We ran DFT-PBEsol on Ta2CrGe3C6 [P3m1] and found that its single-crystal elastic constant C13 is 94.37 GPa, its single-crystal elastic constant C33 is 353.1 GPa, its single-crystal elastic constant C44 is 52.38 GPa, its maximum local spin moment is 1.305 μ_B, its Poisson's ratio (Voigt–Reuss–Hill average) is 0.298 and its longitudinal acoustic velocity (polycrystalline average) is 6.239 km/s. When Sc5PSe4 [I4/m] (+1.6% uniaxial strain along [100], other dimensions held) is calculated with vdW-DF-cx, the calculated E<sub>g</sub> is 0.00 eV. When WS2 [R-3m] is calculated with r2SCAN+SOC, the density of states within about 0.2 eV of the Fermi energy is 0.359 states/eV per atom and the average v<sub>F</sub> is 4.388 10⁵ m/s. We ran mTASK on Rb<sub>2</sub>PbBr<sub>4</sub> [C2/m, No. 12] and found that its reciprocal of the direction-averaged inverse hole effective mass is 1.635 m_0. When PtTe2O8 [C2/m] is calculated with RS-DDH, the calculated smallest direct gap is 3.278 eV. We ran HSEsol on Ta2TiSi3C6 [P3m1] (+3% biaxial strain in the (11-20) plane, other dimensions held) (remark: doubtful: the average over energy may be far from the value at the Fermi level itself, and can even change the other way) and found that its density of states within about 0.4 eV of the Fermi energy is 0.248 states/eV per atom. When HfPdPb [F-43m, No. 216] is calculated with MACE-MPA-0 (machine-learned potential), the longitudinal acoustic velocity (polycrystalline average) is 3.631 km/s, the S-wave velocity of the polycrystalline material is 1.822 km/s and the Debye temperature (elastic) is 215.8 K. In the lab, Sn (I41/amd) shows a bulk modulus of 58.2 GPa (cast). We ran MACE-MPA-0 (machine-learned potential) on tin [Pm-3m, No. 221] and found that its bulk modulus K is 45 GPa. We ran DFT (r2SCAN) on BaSbAs [P21/m] (+0.5% uniaxial strain along [001]) and found that its strain energy is 0.107 meV atom⁻¹ and its stress along the uniaxial loading direction (positive for tension) is 0.242 GPa. We ran SevenNet-0 (machine-learned potential) on K<sub>2</sub>TcFCl<sub>5</sub> [I4mm, No. 107] (remark: without LO-TO splitting) and found that its ω<sub>max</sub>(Γ) is 485 cm-1. We ran DFT-PBEsol on K2LiCuPbO4 [Cm] and found that its average volume per atom is 14.4 Å3/atom. We ran DFT-PBEsol on PdAg<sub>6</sub>Au<sub>2</sub>In<sub>3</sub> [P3m1, No. 156] and found that its density of states within about 0.4 eV of the Fermi energy is 0.301 states/eV per atom.